formula	case	functional	remark	result
hydrogen-passivated Si0.5Ge0.5(100)-2×1 surface (one H on each dimer atom)	surface Ge atom (bonded to H and 2 Ge, and to C of the adsorbate; 0.1 Å above the adsorbate-free surface's top heavy atom) beside reacted CO (inserted into a surface Ge-Si bond), coverage 0.82 per nm²	r2SCAN+rVV10	one random arrangement of the alloy; other products may be lower	r(Ge-H) 1.54 Å; bond distance R(Ge–Ge) 2.44 Å; Ge–C bond length to the adsorbate 2.06 Å
uncovered (111) face of CoSi2 with a terminal silicon–cobalt–silicon trilayer	Ge atom (in GeH2; bonded to 2 H, and to Co and Si of the surface) of reacted GeH4 (split into GeH2 (on Co and Si) and 2 × H (on Si)), coverage 0.91 per nm²	r2SCAN+rVV10	other products may be lower	r(Ge-H) 1.53 Å; Ge–Co(surf) bond length 2.29 Å; Ge–Si(surf) bond length 2.53 Å; height h above the top non-H atom of the adsorbate-free slab 1.7 Å